Simulation summary

crystal, space group, observed, theory, result
CuGaSiSe4, I-4, CuGaSiSe4 (tetragonal): density = 4.74 g/cm³, r2SCAN meta-GGA, shear modulus 27.1 GPa; Young's modulus 67.7 GPa; Poisson ratio 0.25; density 4.86 g/cm³; hydrostatic bulk modulus 44.8 GPa; universal anisotropy index 1.0
Cs2Li2ThSe4, C2/m, -, r2SCAN+rVV10 shifted to the HSE06 gap, refractive index at 589 nm (at 3° from c) 2.25; refractive index at 589 nm (nearly perpendicular to the bc plane) 2.34; refractive index at 589 nm (along b) 2.36